4H-carborundum, Au substituting for Si (Au_Si), 4H polytype, hexagonal (h) Si site, charge -1, 2 unpaired electrons by r2SCAN meta-GGA (remark: the force constants are rough; sensitive to a small gap between the defect's levels) → spring constant for stretching between gold and the closest carbon atom 8.2 eV/Å², Au–C stretching force constant for the 2nd to 4th nearest C atoms 6.6 eV/Å²